## tetragonal In₄As₃Te (I4̄2m)
r²SCAN+rVV10 results
magnetic moment: 0.00 μB/atom

## monoclinic ordered Hf₀.₈Ti₀.₂N (C2/m)
r²SCAN results
magnetic moment: 0.00 μB/atom

## akimotoite (MgSiO₃)
HSE results
magnetic moment: 0.00 μB/atom

## hexagonal Mn₃Pt (P6₃/mmc)
r²SCAN results
magnetic moment: 0.92 μB/atom

## orthorhombic Tb₃GaO₆ (Cmc2₁)
HSE results
remark: 4f moments left out
magnetic moment: 0.00 μB/atom

## triclinic LaYTa₂(PO₄)₄(SO₄)₂ (P1)
HSE results
magnetic moment: 0.00 μB/atom

## orthorhombic Sr₃AlAs₃ (Cmce)
r²SCAN+rVV10 results
magnetic moment: 0.00 μB/atom

## tetragonal TbPd₅Ga₂ (I4/mmm)
r²SCAN results
remark: 4f moments left out
magnetic moment: 0.00 μB/atom

## monoclinic Y₁₅CoO₁₆(O₂)₈ (Cm)
PBE0 results
remark: the magnetic order is undecided
magnetic moment: 0.08 μB/atom

## cubic Ca₈C (Fm3̄m)
r²SCAN results
magnetic moment: 0.15 μB/atom

## monoclinic NaH₂AsO₄·H₂O (P2₁/m)
r²SCAN+rVV10 results
magnetic moment: 0.00 μB/atom

## ilmenite-type LiNbO3 (R-3)
r²SCAN results
magnetic moment: 0.00 μB/atom

## monoclinic ZnC₄N₂H₁₄Br₄ (P2₁/c)
r²SCAN+D4 results
magnetic moment: 0.00 μB/atom

## hexagonal Ca(OH)Cl (P6₃mc)
r²SCAN+rVV10 results
magnetic moment: 0.00 μB/atom

## monoclinic Nb₂OF₈ (C2/m)
r²SCAN results
magnetic moment: 0.00 μB/atom

## orthorhombic CdAsP (Pna2₁)
r²SCAN results
magnetic moment: 0.00 μB/atom